Calculated properties

[r2SCAN+D3(BJ)] C4H9PO4S (space group Pc), +3% strain applied along the [001] axis (remark: doubtful): electron effective mass m* = 3.86 mₑ
[rVV10] C6H8Cl4Hg2N2 (space group P-1): B_0 = 15 GPa
[MS1] Pd2AgCu2In (space group P-6m2): DOS near E_F (about ±0.2 eV) = 0.356 states/eV per atom
[r2SCAN] W2HfC2 (space group R-3m): atomic volume = 12.3 Å³/atom
[PBEsol] rock-salt HgSe (space group Fm-3m): DOS near E_F (about ±0.2 eV) = 0.502 states/eV per atom, average Fermi velocity = 6.809 10⁵ m/s
[HSE06] CaGe4O9 (space group C2) (remark: doubtful): harmonic mean of the directional hole effective masses = 1.550 mₑ
[PBEsol+DMFT] Al5TaTi4 (space group P4/mmm): maximum dynamically screened moment of a d shell in the paramagnetic state = 0.309 μ_B, largest equal-time local magnetic moment of any d shell = 1.664 μ_B, quasiparticle mass renormalisation = 1.260
[r2SCAN+rVV10] CaMgSb (space group I4/mmm), -3% uniaxial strain along [001], other dimensions held: DOS near E_F (about ±0.2 eV) = 0.213 states/eV per atom
[r2SCAN] Cd3Hg2Se4Te (space group Imm2), (100) in-plane biaxial strain of +1%: a-axis lattice constant = 4.383 Å, lattice parameter b = 4.472 Å, lattice parameter c = 31.31 Å, crystal density = 6.395 g/cm3, mean NN distance = 2.698 Å, minimum first-shell coordination distance d_min of Cd = 2.676 Å
[HSEsol] W4CuAgGa2 (space group Pm), +3% biaxial strain in the (001) plane: calculated band gap = 0.00 eV
[r2SCAN] RuLa2LiO6 (space group C2/m), (001) in-plane biaxial strain of -1.2%: magnetic moment = 0.30 μ_B/atom
[PBEsol] FeLiS2 (space group I-42d): max. atomic spin moment m_s = 2.880 μ_B
[PBEsol] In2Sn2Ag3Cu3 (space group Pm): atomic volume = 18.3 Å³/atom
[LAK] AlGa2AsSe3 (space group Cm): harmonic mean of the directional hole effective masses = 0.779 mₑ
[r2SCAN] InSiO3 (space group P-31m), in the InGeO3 lattice: Debye temperature (elastic) = 484.2 K
[r2SCAN] In7P3As3Sb (space group Imm2): a-axis lattice constant = 4.306 Å, lattice parameter b = 4.307 Å, lattice parameter c = 42.52 Å, crystal density = 5.236 g/cm3, mean NN distance = 2.615 Å